Computed values

Q: What does DFT (r2SCAN) give for N₈ScZr₆ [Fm3̄m]?
A: The density ρ is 6.25 g/cm³, the E_hull (compound itself excluded from the hull) is 28 meV per atom, the cohesion energy is 6.99 eV per atom and the total DOS at the Fermi energy is 0.16 per eV per atom.

Task: estimate the DFT (r2SCAN) result for Ge₄SeSr₃ [I4/mcm].
Answer: mean atomic volume 27.4 A^3/atom

Task: estimate the DFT (r2SCAN) result for an isolated Cu impurity in CHfTi₂ [Cmmm].
Answer: solution enthalpy ΔH_sol of copper 1.42 eV, solution energy of Cu referenced to its chemical potential at saturation 1.81 eV, misfit volume of Cu 8.7 Å3 and solution enthalpy difference (at saturation minus from the element) 0.39 eV

Task: estimate the DFT (r2SCAN) result for InAl2N3 [Cmc21].
Answer: B0 186 GPa

Task: estimate the DFT (r2SCAN) result for IrSn₂ [Cmce].
Answer: G-modulus 61 GPa and Young's modulus E 160 GPa

Task: estimate the DFT-PBEsol result for BeLa₂N₃Sr [P4/mmm].
Answer: B0 102 GPa

Task: estimate the DFT (r2SCAN) result for N₃Nb₂ [Pnma].
Answer: density ρ 7.55 g/cm³, E_hull (compound itself excluded from the hull) 74 meV per atom, cohesion energy 6.51 eV per atom and total DOS at the Fermi energy 0.37 per eV per atom

Task: estimate the HSEsol result for Ba₂(SO₄)₂·H₂O [P3₁].
Answer: magnetic moment 0.00 μB per atom